Computed values

At the r2SCAN level, CuMgP2O7 [P-1, triclinic] shows an electron density of states mass of 13 m_e, an effective density of conduction states at 300 K of 1.2e+21 per cm³, a distance to the next conduction band of its spin of 0.00 eV, a hole mass of 30 m_e, a hole density of states mass of 18 m_e and an effective density of valence states at 300 K of 1.8e+21 per cm³. At the r2SCAN level, RaPbSi2O6 [Cmcm, orthorhombic] shows an electron density of states mass of 1.3 m_e, an effective density of conduction states at 300 K of 3.8e+19 per cm³, a distance to the next conduction band of 0.28 eV, a hole mass of 3.5 m_e, a hole density of states mass of 8.4 m_e and an effective density of valence states at 300 K of 6.1e+20 per cm³. At the r2SCAN level, SrNi4P6 [C2/c] shows an electron density of states mass of 0.67 m_e, an effective density of conduction states at 300 K of 1.4e+19 per cm³, a distance to the next conduction band of 0.35 eV, a hole mass of 0.62 m_e, a hole density of states mass of 1.9 m_e and an effective density of valence states at 300 K of 6.5e+19 per cm³. According to r2SCAN+rVV10, BaBiCuSe3 [P2_1/m, monoclinic] has an electron density of states mass of 0.85 m_e, an effective density of conduction states at 300 K of 2e+19 per cm³, a distance to the next conduction band of 0.33 eV, a hole mass of 1.4 m_e, a hole density of states mass of 4.2 m_e and an effective density of valence states at 300 K of 2.2e+20 per cm³. At the r2SCAN level, RbOsO3 [P63/mmc] shows an electron density of states mass of 4.3 m_e, an effective density of conduction states at 300 K of 2.2e+20 per cm³, a distance to the next conduction band of its spin of 0.00 eV, a hole mass of 1.5 m_e, a hole density of states mass of 6.0 m_e and an effective density of valence states at 300 K of 3.6e+20 per cm³. At the r2SCAN level, Cs2CuCl2F4 [I4/mmm, tetragonal] shows an electron density of states mass of 6.2 m_e, an effective density of conduction states at 300 K of 3.9e+20 per cm³, a distance to the next conduction band of its spin of 0.45 eV, a hole density of states mass of 29 m_e, an effective density of valence states at 300 K of 3.9e+21 per cm³ and a distance to the next valence band of its spin of 0.87 eV. According to r2SCAN+rVV10, MoH5C9O3F3 [P1] has an electron density of states mass of 15 m_e, an effective density of conduction states at 300 K of 1.5e+21 per cm³, a distance to the next conduction band of 0.25 eV, a hole mass of 40 m_e, a hole density of states mass of 18 m_e and an effective density of valence states at 300 K of 2e+21 per cm³. At the r2SCAN level, KYbP2O7 [P2_1/c, monoclinic] shows an electron density of states mass of 9.9 m_e, an effective density of conduction states at 300 K of 7.8e+20 per cm³, a distance to the next conduction band of its spin of 0.00 eV, a distance to the conduction bottom of the other spin of 4.44 eV, a hole mass of 14 m_e and a hole density of states mass of 5.8 m_e. According to r2SCAN, Y2SeF4 [R-3m, rhombohedral] has an electron density of states mass of 0.53 m_e, an effective density of conduction states at 300 K of 9.7e+18 per cm³, a distance to the next conduction band of 0.26 eV, a hole mass of 1.1 m_e, a hole density of states mass of 4.1 m_e and an effective density of valence states at 300 K of 2.1e+20 per cm³. At the r2SCAN+rVV10 level, C5H8ClN3 [C2/m, monoclinic] shows an electron density of states mass of 3.9 m_e, an effective density of conduction states at 300 K of 1.9e+20 per cm³, a distance to the next conduction band of 0.42 eV, a hole mass of 9.2 m_e, a hole density of states mass of 10 m_e and an effective density of valence states at 300 K of 8e+20 per cm³. According to r2SCAN, Ba2SrReO6 [R-3, rhombohedral] has an electron density of states mass of 4.0 m_e, an effective density of conduction states at 300 K of 2e+20 per cm³, a distance to the next conduction band of its spin of 0.00 eV, a distance to the conduction bottom of the other spin of 0.11 eV, a hole mass of 2.8 m_e and a hole density of states mass of 7.8 m_e. At the r2SCAN+rVV10 level, FeIn2S4 [I-42m, tetragonal] shows an electron density of states mass of 0.40 m_e, an effective density of conduction states at 300 K of 6.3e+18 per cm³, a distance to the next conduction band of its spin of 0.72 eV, a hole mass of 6.0 m_e, a hole density of states mass of 10 m_e and an effective density of valence states at 300 K of 8.3e+20 per cm³.